First-principles data

crystal; symmetry; case; functional; remark; result
alpha-Al2O3; R-3c, #167; P_Al, charge -3, spin 1/2, about C1 symmetry, nucleus: Al with 3 O at 1.79 Å, 2.31 Å from the atom with the most spin; r²SCAN on HSE06 geometries; this charge is never the stable one; "²⁷Al quadrupolar coupling constant 4.91 MHz; Voronoi atomic spin population ρ -0.005 electrons"
wurtzite AlN; -; N_Al, charge -3, spin 1/2, about C1 symmetry, nucleus: Al with 4 N at 1.79 to 1.89 Å, 1.79 Å from the atom with the most spin; r²SCAN on HSE06 geometries; -; "²⁷Al quadrupolar coupling constant 7.65 MHz; Voronoi atomic spin population ρ 0.025 electrons"
α-quartz SiO2; P3221, #154; Al_Si, charge +1, spin 1, about C2 symmetry, nucleus: Al with 4 O at 1.67 to 1.80 Å, part of the defect, 1.8 Å from the atom with the most spin; PBEsol on HSE06 geometries; HSE06, which gave the structure, may spread the hole too far; "²⁷Al quadrupolar coupling constant -12.7 MHz; Voronoi atomic spin population ρ -0.013 electrons"
monoclinic Ga2O3; -; nearest-neighbor Al_Ga–O_i pair, charge -1, spin 1/2, on the Ga site with 6 O at a mean 2.00 Å, about C1 symmetry, nucleus: Al with 6 O at 1.81 to 2.02 Å, part of the defect, 3.47 Å from the atom with the most spin; HSE; this charge is never the stable one; "²⁷Al quadrupolar coupling constant -6.29 MHz; EFG asymmetry parameter η 0.49; Voronoi atomic spin population ρ 0.001 electrons; d-orbital spin population in the atom's PAW sphere 0.001 electrons"
diamond cubic Si; Fd-3m, #227; nearest-neighbor Al_Si–In_Si pair, charge -1, spin 1/2, about C3v symmetry, nucleus: Al with 3 Si at 2.39 to 2.40 Å and 1 In at 2.71 Å, part of the defect and with the most spin; PBEsol on HSE06 geometries; -; "²⁷Al quadrupolar coupling constant 11.6 MHz; Voronoi atomic spin population ρ 0.229 electrons"